Relaxed structures from a DFT study of an ordered monolayer of the amine C4H11N (R-NH2 → RNH2*, R = butyl) on bare Ir(111)

They can include metastable forms, forms that only their symmetry keeps from distorting, and reference structures, such as a clean host or a free molecule. Many lattices were held, and may come from another functional. Learned potentials proposed many of the starting structures, and made any amorphous part.

A slab (4 C, 11 H, 12 Ir and 1 N atoms), relaxed in rev-vdW-DF2 with the first 6 atoms held:
28
Lattice="-4.0664 -2.3477 0 0 -4.6954 0 0 0 36" pbc="T T F"
Ir -2.711 -3.13 1
Ir 0 -3.13 1
Ir -1.355 -0.783 1
Ir -1.355 -3.913 3.213
Ir -2.711 -1.565 3.213
Ir 0 -1.565 3.213
Ir -2.708 -4.685 5.441
Ir -4.058 -2.344 5.43
Ir -1.356 -2.343 5.427
Ir 0 -3.132 7.616
Ir -1.348 -0.779 7.616
Ir -2.711 -3.146 7.684
N -2.658 -2.9 9.856
H -1.814 -2.311 9.935
H -3.478 -2.297 10.011
H -1.789 -4.69 10.464
H -3.546 -4.617 10.641
C -2.618 -4.034 10.793
C -2.446 -3.595 12.245
H -1.515 -3 12.335
H -3.272 -2.914 12.529
H -1.587 -5.458 12.915
H -3.333 -5.347 13.141
C -2.394 -4.768 13.221
C -2.181 -4.336 14.672
H -1.225 -3.796 14.788
H -2.986 -3.661 15.009
H -2.161 -5.201 15.353

A slab (4 C, 11 H, 12 Ir and 1 N atoms), relaxed in rev-vdW-DF2 with the first 6 atoms held:
28
Lattice="-4.0664 -2.3477 0 0 -4.6954 0 0 0 36" pbc="T T F"
Ir -2.711 -3.13 1
Ir 0 -3.13 1
Ir -1.355 -0.783 1
Ir -1.355 -3.913 3.213
Ir -2.711 -1.565 3.213
Ir 0 -1.565 3.213
Ir -2.703 -4.691 5.43
Ir -4.051 -2.352 5.44
Ir -1.351 -2.352 5.426
Ir -4.056 -5.482 7.615
Ir -1.354 -5.477 7.613
Ir -2.726 -3.133 7.688
N -2.414 -3.158 9.854
H -1.684 -2.431 9.91
H -1.95 -4.073 9.954
H -4.014 -6.757 10.625
H -0.061 -1.479 10.836
C -3.439 -2.965 10.893
C -2.801 -2.845 12.278
H -2.219 -1.903 12.32
H -2.068 -3.665 12.395
H -0.492 -4.474 13.319
C -3.775 -2.893 13.454
H -0.228 -1.521 13.456
C -3.079 -2.675 14.798
H -2.585 -1.689 14.831
H -2.305 -3.44 14.973
H -3.789 -2.721 15.638

A slab (4 C, 11 H, 12 Ir and 1 N atoms), relaxed in rev-vdW-DF2 with the first 6 atoms held:
28
Lattice="-4.0664 -2.3477 0 0 -4.6954 0 0 0 36" pbc="T T F"
Ir -2.711 -3.13 1
Ir 0 -3.13 1
Ir -1.355 -0.783 1
Ir -1.355 -3.913 3.213
Ir -2.711 -1.565 3.213
Ir 0 -1.565 3.213
Ir -2.697 -4.703 5.442
Ir -4.064 -2.353 5.427
Ir -1.346 -2.348 5.424
Ir -4.063 -5.484 7.615
Ir -2.706 -3.135 7.615
Ir -1.37 -5.472 7.686
H -0.071 -0.854 9.847
N -1.098 -0.948 9.865
H -1.311 -1.942 10.014
H -1.964 -3.825 10.432
H -3.761 -5.392 10.867
C -1.698 -4.789 10.909
C -2.919 -5.395 11.578
H -0.939 -4.597 11.683
H -2.713 -1.761 11.817
H -3.376 -3.566 12.631
C -3.228 -4.635 12.873
H -1.293 -2.688 13.109
H -2.333 -4.679 13.515
C -0.358 -2.777 13.677
H -0.24 -3.835 13.969
H -0.473 -2.19 14.603

A slab (8 C, 22 H, 28 Ir and 2 N atoms), relaxed in rev-vdW-DF2 with the first 14 atoms held:
60
Lattice="-9.4882 -2.3477 0 0 -4.6954 0 0 0 36" pbc="T T F"
Ir -6.777 -5.478 1
Ir -4.066 -5.478 1
Ir -8.133 -3.13 1
Ir -5.422 -3.13 1
Ir -2.711 -3.13 1
Ir 0 -3.13 1
Ir -1.355 -0.783 1
Ir -8.133 -6.261 3.213
Ir -6.777 -3.913 3.213
Ir -4.066 -3.913 3.213
Ir -1.355 -3.913 3.213
Ir -5.422 -1.565 3.213
Ir -2.711 -1.565 3.213
Ir 0 -1.565 3.213
Ir -8.128 -4.692 5.429
Ir -5.429 -4.692 5.431
Ir -2.713 -4.686 5.446
Ir 0 -4.685 5.402
Ir -6.777 -2.338 5.447
Ir -4.062 -2.342 5.431
Ir -1.361 -2.346 5.426
Ir -4.074 -5.476 7.617
Ir -8.157 -3.125 7.615
Ir -5.417 -3.128 7.617
Ir -0.002 -3.138 7.612
Ir -1.334 -0.776 7.611
Ir -6.786 -5.49 7.692
Ir -2.71 -3.141 7.687
N -6.832 -5.286 9.872
N -2.618 -2.924 9.853
H -1.793 -2.312 9.932
H -7.682 -4.716 10.001
H -6.012 -4.686 10.028
H -3.454 -2.36 10.059
H -1.64 -4.679 10.378
H -5.976 -2.398 10.446
H -7.747 -2.344 10.513
H -3.406 -4.715 10.557
C -2.51 -4.096 10.739
C -6.834 -1.77 10.758
H -1.066 -1.994 11.96
H -0.216 -3.533 12.124
C -6.754 -6.126 12.247
H -5.358 -4.466 12.171
C -2.355 -3.726 12.214
H -4.595 -1.359 12.303
H -7.607 -5.482 12.535
C -1.07 -2.952 12.516
H -3.234 -3.144 12.554
C -5.448 -5.45 12.669
H -2.36 -4.661 12.808
H -6.875 -2.373 12.817
C -0.878 -2.672 14.005
C -5.34 -5.264 14.181
H -9.447 -4.443 14.196
H -1.724 -2.094 14.414
H -4.392 -4.782 14.465
H -6.163 -4.638 14.565
H -0.81 -3.611 14.58
H -5.394 -1.539 14.703

A slab (8 C, 22 H, 28 Ir and 2 N atoms), relaxed in rev-vdW-DF2 with the first 14 atoms held:
60
Lattice="-5.4218 -4.6954 0 1.3555 -7.0432 0 0 0 36" pbc="T T F"
Ir -4.066 -10.174 1
Ir -2.711 -7.826 1
Ir 0 -7.826 1
Ir -4.066 -5.478 1
Ir -1.355 -5.478 1
Ir -2.711 -3.13 1
Ir 0 -3.13 1
Ir -4.066 -8.608 3.213
Ir -1.355 -8.608 3.213
Ir -2.711 -6.261 3.213
Ir 0 -6.261 3.213
Ir -4.066 -3.913 3.213
Ir -1.355 -3.913 3.213
Ir 0 -1.565 3.213
Ir -2.711 -9.38 5.439
Ir -1.355 -7.048 5.418
Ir -5.418 -4.695 5.403
Ir -2.71 -4.698 5.412
Ir 0.004 -4.684 5.438
Ir -1.35 -2.35 5.436
Ir -4.062 -7.052 5.473
Ir -4.069 -10.2 7.622
Ir 0.021 -7.814 7.615
Ir -4.068 -5.455 7.632
Ir -1.363 -5.482 7.597
Ir -2.723 -3.151 7.609
Ir -2.697 -7.84 7.697
Ir -0.02 -3.146 7.701
H -1.354 -7.453 9.831
N -2.36 -7.703 9.866
N -0.214 -2.982 9.883
H -0.827 -2.152 9.926
H -4.725 -7.381 10.244
H -2.851 -6.852 10.18
H -1.783 -4.288 10.297
H -1.901 -9.66 10.398
H -0.183 -5.012 10.389
H -3.593 -9.271 10.538
C -2.589 -8.868 10.747
C -0.757 -4.11 10.669
C -2.402 -8.553 12.227
C -0.735 -3.893 12.179
H -1.356 -8.239 12.415
H -3.028 -7.681 12.504
H 0.287 -3.632 12.51
H -1.373 -3.034 12.454
H -0.571 -6.003 12.571
H -2.227 -5.401 12.576
H -3.794 -10.049 12.93
C -1.199 -5.156 12.906
H -3.482 -3.555 12.879
C -2.757 -9.73 13.136
C -1.154 -5.052 14.429
C -2.601 -9.383 14.616
H -1.564 -9.086 14.846
H -0.13 -4.856 14.782
H -1.793 -4.233 14.794
H -3.253 -8.538 14.894
H -1.499 -5.983 14.905
H -2.86 -10.233 15.266

A slab (8 C, 22 H, 28 Ir and 2 N atoms), relaxed in rev-vdW-DF2 with the first 14 atoms held:
60
Lattice="-9.4882 -2.3477 0 0 -4.6954 0 0 0 36" pbc="T T F"
Ir -6.777 -5.478 1
Ir -4.066 -5.478 1
Ir -8.133 -3.13 1
Ir -5.422 -3.13 1
Ir -2.711 -3.13 1
Ir 0 -3.13 1
Ir -1.355 -0.783 1
Ir -8.133 -6.261 3.213
Ir -6.777 -3.913 3.213
Ir -4.066 -3.913 3.213
Ir -1.355 -3.913 3.213
Ir -5.422 -1.565 3.213
Ir -2.711 -1.565 3.213
Ir 0 -1.565 3.213
Ir -9.485 -7.039 5.427
Ir -8.137 -4.69 5.446
Ir -5.427 -4.691 5.409
Ir -2.711 -4.687 5.442
Ir -6.79 -2.349 5.431
Ir -4.063 -2.347 5.425
Ir -1.361 -2.347 5.433
Ir -6.76 -5.478 7.623
Ir -4.09 -5.474 7.615
Ir -5.421 -3.137 7.601
Ir -0.004 -3.129 7.626
Ir -1.354 -0.78 7.611
Ir -8.123 -3.133 7.691
Ir -2.719 -3.143 7.688
N -8.246 -3.134 9.875
N -2.77 -2.924 9.859
H -8.885 -3.927 10.036
H -3.693 -2.499 10.024
H -2.063 -2.183 9.971
H -8.757 -2.259 10.062
H -1.701 -4.653 10.309
H -6.516 -4.175 10.389
H -6.363 -2.412 10.394
C -7.026 -3.244 10.696
H -3.406 -4.679 10.808
C -2.5 -4.047 10.779
H -1.19 -2.906 12.043
C -2.077 -3.562 12.162
C -7.295 -3.222 12.199
H -7.978 -4.053 12.473
H -7.817 -2.284 12.476
H -2.871 -2.929 12.603
H -5.483 -4.281 12.72
H -5.318 -2.519 12.706
H -0.956 -0.642 12.654
C -5.998 -3.342 13.003
C -1.727 -4.697 13.121
H -2.613 -5.341 13.27
H -0.334 -3.55 14.348
C -1.223 -4.192 14.473
C -6.221 -3.305 14.514
H -6.884 -4.125 14.837
H -6.694 -2.358 14.821
H -1.995 -3.595 14.986
H -5.275 -3.402 15.069
H -0.944 -0.329 15.138

A slab (4 C, 11 H, 16 Ir and 1 N atoms), relaxed in rev-vdW-DF2 with the first 8 atoms held:
32
Lattice="-5.4218 0 0 0 -4.6954 0 0 0 36" pbc="T T F"
Ir -2.711 -3.13 1
Ir 0 -3.13 1
Ir -4.066 -0.783 1
Ir -1.355 -0.783 1
Ir -4.066 -3.913 3.213
Ir -1.355 -3.913 3.213
Ir -2.711 -1.565 3.213
Ir 0 -1.565 3.213
Ir -2.701 -4.693 5.431
Ir -0.002 -4.692 5.43
Ir -4.064 -2.339 5.404
Ir -1.353 -2.335 5.442
Ir -5.407 -3.12 7.608
Ir -2.727 -3.127 7.607
Ir -4.062 -0.79 7.612
Ir -1.361 -0.794 7.691
N -1.219 -0.531 9.864
H -0.328 -0.012 9.874
H -1.971 -4.556 10.067
H -3.012 -2.651 10.301
H -0.55 -2.419 10.451
C -1.196 -1.622 10.863
C -2.589 -2.138 11.192
H -3.263 -1.278 11.375
H -0.716 -1.245 11.789
H -4.45 -4.063 11.873
H -1.915 -3.909 12.252
C -2.598 -3.055 12.417
C -3.999 -3.569 12.75
H -4.665 -2.739 13.037
H -2.185 -2.511 13.289
H -3.985 -4.293 13.58

A slab (4 C, 11 H, 16 Ir and 1 N atoms), relaxed in rev-vdW-DF2 with the first 8 atoms held:
32
Lattice="2.7109 4.6954 0 -2.7109 4.6954 0 0 0 36" pbc="T T F"
Ir 0 1.565 1
Ir -1.355 3.913 1
Ir 1.355 3.913 1
Ir 0 6.261 1
Ir 0 3.13 3.213
Ir -1.355 5.478 3.213
Ir 1.356 5.478 3.213
Ir 0 7.826 3.213
Ir -0.003 0.004 5.433
Ir -1.355 2.347 5.437
Ir 1.345 2.342 5.432
Ir -0.001 4.694 5.423
Ir -1.353 3.917 7.621
Ir 1.354 3.912 7.618
Ir -0.005 6.253 7.613
Ir 0.009 1.567 7.701
N -0.252 1.571 9.867
H -1.135 2.1 9.905
H 2.235 5.284 10.076
H 1.253 2.953 10.324
H -0.396 5.406 10.438
C 0.732 2.119 10.832
C -0.981 5.769 11.306
H 0.186 2.531 11.702
H -1.528 4.89 11.705
H 0.499 7.19 11.989
H 1.528 4.855 12.203
C -0.071 6.333 12.399
C 0.89 5.299 12.984
H -0.694 6.752 13.212
H 0.338 4.473 13.462
H 1.55 5.743 13.746

A slab (4 C, 11 H, 16 Ir and 1 N atoms), relaxed in rev-vdW-DF2 with the first 8 atoms held:
32
Lattice="2.7109 4.6954 0 -2.7109 4.6954 0 0 0 36" pbc="T T F"
Ir 0 1.565 1
Ir -1.355 3.913 1
Ir 1.355 3.913 1
Ir 0 6.261 1
Ir 0 3.13 3.213
Ir -1.355 5.478 3.213
Ir 1.356 5.478 3.213
Ir 0 7.826 3.213
Ir 0.001 0.001 5.423
Ir 1.356 2.349 5.431
Ir -0.002 4.707 5.431
Ir 1.349 7.043 5.436
Ir -0.001 1.562 7.619
Ir -1.357 3.919 7.618
Ir 1.358 3.919 7.61
Ir 0.006 6.254 7.702
N -0.128 6.486 9.867
H -0.118 7.515 9.899
H -1.091 6.184 10.071
H 1.82 5.872 10.328
H 0.356 3.852 10.461
C 0.838 5.918 10.837
C 0.424 4.54 11.329
H 0.927 6.609 11.697
H -0.593 4.596 11.768
H -0.307 8.607 11.926
H 0.831 1.907 12.209
C 1.4 4.01 12.382
C 0.967 2.676 12.988
H 1.512 4.759 13.188
H 0.004 2.778 13.516
H -1.004 6.991 13.711
